DFT results

Mn1 Rh1 Zn6 (space group P6̄m2) by DFT-r2SCAN → colour CIELAB (L*) 75, colour CIELAB (a*) 6, colour CIELAB (b*) -1, colour CIELAB (C*) 7
RbCoBr4 (space group I41/amd) by r2SCAN+U+rVV10 → mean electron mass 18.00 m_e
Al2 C2 Hf1 Nb3 (space group P3m1) by DFT-r2SCAN → resistivity times mean free path along worst axis 43.8 ×10⁻¹⁶ Ω m²
Cl6 Cu2 Mn1 Pb1 (space group R3̄) by r2SCAN+U → mean electron mass 0.74 m_e
F6 Li1 Rb2 Zn1 (space group R3̄m) by DFT-r2SCAN → electrons per atom (filled shells, Rb 4p) 6.0, band centre from the Fermi level (filled shells, Rb 4p) -7.02 eV, electrons per atom (filled shells, Zn 3d) 9.7, band centre from the Fermi level (filled shells, Zn 3d) -4.59 eV, electrons per atom (filled shells, F 2p) 5.7, band centre from the Fermi level (filled shells, F 2p) -1.74 eV
B4 Fe1 W1 (space group P6̄m2) by DFT-r2SCAN → largest spin moment within a sphere 1.57 μB
Al1 As2 K1 O7 (space group P1̄) by DFT-r2SCAN → electron mass (at 15° from [110]) 0.48 m_e, electron mass (at 9° from [011]) 0.50 m_e, electron mass (at 16° from [1−11]) 0.59 m_e
Cl4 I2 Np1 Rb2 (space group C2/m) by r2SCAN+rVV10 → nearest neighbours (Np–Cl) 2.60 Å, nearest neighbours (Np–I) 3.01 Å, nearest neighbours (Rb–Cl) 3.40 Å